First-principles data

| Compound | Space group | Functional | Result |
|---|---|---|---|
| PS$_4$Sb | C222$_1$, No. 20 | r2SCAN+rVV10 | energy separation between the two highest valence bands 0.00 eV |
| SrZn2 | P6/mmm | r²SCAN | perceptual lightness L* 85; CIELAB a* 1; colour coordinate b* 2; chroma (C*$_{ab}$) 2 |
| FeF4 | P21/c | r2SCAN+U+rVV10 | bulk modulus 30 GPa |
| Ca$_3$Cl$_8$Fe | C222, No. 21 | r2SCAN+U+rVV10 | electron density-of-states effective mass 10 mₑ; effective density of states at the conduction band edge at room temperature 8.2e+20 cm⁻³; splitting between the lowest CB and the next like-spin CB 0.00 eV; separation between E$_c$↑ and E$_c$↓ 1.28 eV; hole effective mass 12 mₑ; effective hole mass for density of states calculations 7.7 mₑ |
| LaScZn2Al2 | P-3m1 | r²SCAN | Zn–Al nearest-neighbor distance 2.55 Å; Sc–Zn nearest-neighbor distance 2.93 Å; La–Al nearest-neighbor distance 3.35 Å |
| IrNiO$_6$Tl$_2$ | C2/m, No. 12 | r2SCAN+U | net magnetic moment μ 0.00 μ_B/atom |
| Sr3Rh3P | C2/m | r²SCAN | real relative permittivity (n² − k²) at 633 nm 3.6; imaginary dielectric function ε$_2$(633 nm) 15 |
| CaO$_8$SrU$_2$ | R-3m, No. 166 | r²SCAN | average volume per atom 13.2 Å³/atom |